Simulation summary

gas-phase dissociation Si(NMe2)3(OH)⁺ → Si(NMe2)2(OH)⁺ + NMe2
functional: ωB97M-V//ωB97X-D3(BJ)
remark: not checked against measurements
dissociation energy at 0 K: 2.31 eV